amorphous indium tungsten zinc oxide (In:W:Zn = 3:1:2 in atomic ratio) with interstitial hydrogen, 155-atom model no. 6 / r2SCAN + transition-state theory (remark: a learned potential made the glass; the activation energy is too high, to judge by measurements on In-Ga-Zn oxides) / log10 of the defect diffusion coefficient in cm²/s for charge state +1 at 100 °C: -17.8 / log10 of the defect diffusion coefficient in cm²/s for charge state +1 at 200 °C: -14.3 / log10 of the defect diffusion coefficient in cm²/s for charge state +1 at 300 °C: -12.1 / log10 of the defect diffusion coefficient in cm²/s for charge state +1 at 400 °C: -10.5
interstitial H in loosely packed, low-density amorphous InGaZnO4 (4.75 g/cm³), 168-atom model no. 3 / HSE06 (relaxed in HSE06) + transition-state theory with r2SCAN prefactors (remark: a learned potential made the glass; the activation energy is too high, to judge by measurements) / log10 of the defect diffusion coefficient in cm²/s for charge state +1 at 100 °C: -22.4 / log10 of the defect diffusion coefficient in cm²/s for charge state +1 at 200 °C: -18.0 / log10 of the defect diffusion coefficient in cm²/s for charge state +1 at 300 °C: -15.2 / log10 of the defect diffusion coefficient in cm²/s for charge state +1 at 400 °C: -13.2
amorphous gallium zinc oxide (Ga:Zn = 1:1 in atomic ratio) with interstitial hydrogen, 162-atom model no. 4 / HISS + transition-state theory with r2SCAN prefactors (remark: a learned potential made the glass; the activation energy is too high, to judge by measurements) / log10 of the defect diffusion coefficient in cm²/s for charge state +1 at 100 °C: -19.3 / log10 of the defect diffusion coefficient in cm²/s for charge state +1 at 200 °C: -15.6 / log10 of the defect diffusion coefficient in cm²/s for charge state +1 at 300 °C: -13.1 / log10 of the defect diffusion coefficient in cm²/s for charge state +1 at 400 °C: -11.4
amorphous indium tin oxide (In:Sn = 5:1 in atomic ratio) with interstitial hydrogen, 155-atom model no. 3 / DD-PBE0 + transition-state theory with r2SCAN prefactors (remark: a learned potential made the glass; the activation energy is too high, to judge by measurements on In-Ga-Zn oxides) / log10 of the defect diffusion coefficient in cm²/s for charge state +1 at 100 °C: -19.2 / log10 of the defect diffusion coefficient in cm²/s for charge state +1 at 200 °C: -15.2 / log10 of the defect diffusion coefficient in cm²/s for charge state +1 at 300 °C: -12.7 / log10 of the defect diffusion coefficient in cm²/s for charge state +1 at 400 °C: -10.9
amorphous indium gallium zinc oxide (In:Ga:Zn = 2:2:1 in atomic ratio) with interstitial hydrogen, mean across samples / r2SCAN + transition-state theory (remark: a learned potential made the glass; the activation energy is too high, to judge by measurements) / log10 D (cm²/s) at 100 °C, EF at the CBM, with trapping in charge state -1: -17.0 / log10 D (cm²/s) at 200 °C, EF at the CBM, with trapping in charge state -1: -13.8 / log10 D (cm²/s) at 300 °C, EF at the CBM, with trapping in charge state -1: -11.7 / log10 D (cm²/s) at 400 °C, EF at the CBM, with trapping in charge state -1: -10.2
O-vacancy defect in a-In-Ga-Zn-O of metal composition In:Ga:Zn = 5:1:6 (atomic), 162-atom model no. 2 / HSE06 (relaxed in HSE06) + transition-state theory with r2SCAN prefactors (remark: a learned potential made the glass; not checked against measurements; corrected for the glass's own relaxation) / log10 D (cm²/s) at 200 °C, EF at the CBM, with trapping in charge state 0: -15.8 / log10 D (cm²/s) at 300 °C, EF at the CBM, with trapping in charge state 0: -13.1
H in an interstitial position in amorphous In-Ga-Sn-Zn oxide (In:Ga:Sn:Zn = 2:1:1:2), mean across samples / HISS + transition-state theory with r2SCAN prefactors (remark: a learned potential made the glass; the activation energy is too high, to judge by measurements on In-Ga-Zn oxides) / log10 D (cm²/s) at 100 °C, EF at the CBM, with trapping in charge state -1: -20.3 / log10 D (cm²/s) at 200 °C, EF at the CBM, with trapping in charge state -1: -16.2 / log10 D (cm²/s) at 300 °C, EF at the CBM, with trapping in charge state -1: -13.5 / log10 D (cm²/s) at 400 °C, EF at the CBM, with trapping in charge state -1: -11.7